Computed values

| crystal | system | method | remark | result |
|---|---|---|---|---|
| aqueous reaction H2O + C2H8O2Si2 (SMILES O[Si]1(O)C[SiH2]C1) → Si(OH)3(CH2SiH2CH3) | undissociated solutes at 1 mol L⁻¹ in pure water, no explicit solvent molecules | r²SCAN-D4/SMD//B3LYP-D4 | checked against only a few measurements | Gibbs free energy of reaction at 25 °C -154.5 kJ/mol |
| the aqueous reaction HF + Sc(OH)2(NHScF2(H2O))(H2O) → Sc(OH)2(NH2)(H2O) + ScF3(H2O) | undissociated molecules at 1 mol/L in pure water, no explicit solvent | r²SCAN-D4/SMD//B3LYP-D4 | checked against only a few measurements; the continuum hydrates HF too weakly | Gibbs free energy of reaction at 25 °C -113.3 kJ/mol |
| H3PO4(aq) + Zr(OH)3(OSiF3)(aq) → SiF3(OP(O)(OH)2)(aq) + Zr(OH)4(aq) | undissociated solutes at 1 mol L⁻¹ in pure water, no explicit solvent molecules | DLPNO-CCSD(T)/CBS//B3LYP-D4 plus ωB97M-V/SMD solvation | checked against only a few measurements | Gibbs free energy of reaction at 25 °C 50.3 kJ/mol |
| H2O + Sn(OH)3(NHSnF3) → Sn(OH)3(NH2) + SnF3(OH) (in water) | undissociated solutes at 1 mol L⁻¹ in pure water, no explicit solvent molecules | r²SCAN-D4/SMD//B3LYP-D4 | checked against only a few measurements | Gibbs free energy of reaction at 25 °C -12.0 kJ/mol |
| reaction HCl + Al(OH)2(OAlCl2(H2O))(H2O) → AlCl3(H2O) + Al(OH)3(H2O) in water | undissociated solutes at 1 mol L⁻¹ in pure water, no explicit solvent molecules | ωB97M-V/SMD//B3LYP-D4 | checked against only a few measurements | Gibbs free energy of reaction at 25 °C 11.7 kJ/mol; ΔE_rxn (electronic) 22.1 kJ/mol |
| H2O2 + Hf(OH)3(NH2) → NH3 + Hf(OH)3(OOH) (in water) | undissociated solutes at 1 mol L⁻¹ in pure water, no explicit solvent molecules | LC-ωPBE-D3(BJ)/SMD//B3LYP-D4 | checked against only a few measurements | Gibbs free energy of reaction at 25 °C -69.3 kJ/mol |
| HOCl + Si(OH)3(GeH3) → HCl + Si(OH)3(OGeH3) (in water) | undissociated solutes at 1 mol L⁻¹ in pure water, no explicit solvent molecules | PBE0-D3(BJ)/SMD//B3LYP-D4 | checked against only a few measurements | Gibbs free energy of reaction at 25 °C -365.3 kJ/mol |
| NH2OH + SiH(GeH3)3 → Si(GeH3)3(ONH2) + H2 (in water) | undissociated solutes at 1 mol L⁻¹ in pure water, no explicit solvent molecules | ωB97M-V/SMD//B3LYP-D4 | checked against only a few measurements | Gibbs free energy of reaction at 25 °C -32.6 kJ/mol; ΔE_rxn (electronic) -31.0 kJ/mol |
| SiH2(NH2)(SiH3) + H2O → SiH2(OH)(NH2) + SiH4 (in water) | undissociated solutes at 1 mol L⁻¹ in pure water, no explicit solvent molecules | DLPNO-CCSD(T)/CBS//B3LYP-D4 plus ωB97M-V/SMD solvation | checked against only a few measurements | Gibbs free energy of reaction at 25 °C -110.8 kJ/mol |
| aqueous reaction C6H16Si4 (SMILES C1[SiH]2C[SiH]3C[SiH]1C[SiH](C2)C3) + H2O → C6H18OSi4 (SMILES C[SiH]1C[SiH]2C[SiH](O)C[SiH](C1)C2) | undissociated solutes at 1 mol L⁻¹ in pure water, no explicit solvent molecules | r²SCAN-D4/SMD//B3LYP-D4 | checked against only a few measurements | Gibbs free energy of reaction at 25 °C -59.1 kJ/mol |
| H3PO4(aq) + AlCl2(PH2)(H2O)(aq) → P(O)(OH)2(OAlCl2(H2O))(aq) + PH3(aq) | undissociated solutes at 1 mol L⁻¹ in pure water, no explicit solvent molecules | r²SCAN-D4/SMD//B3LYP-D4 | checked against only a few measurements | Gibbs free energy of reaction at 25 °C -121.4 kJ/mol |
| aqueous-phase reaction between HF and SiF3(OAl(OH)2(H2O)) producing SiF4 and Al(OH)3(H2O) | undissociated solutes at 1 mol L⁻¹ in pure water, no explicit solvent molecules | LC-ωPBE-D3(BJ)/SMD//B3LYP-D4 | checked against only a few measurements; the continuum hydrates HF too weakly | Gibbs free energy of reaction at 25 °C 19.8 kJ/mol |